Li4C2PN3 in Amm2; DFT-LDA (remark: doubtful: it includes the strain energy of another functional's geometry); energy of mixing from Li2CN2 and Li2CP2 in the I4/mmm structure: 54.21 meV/atom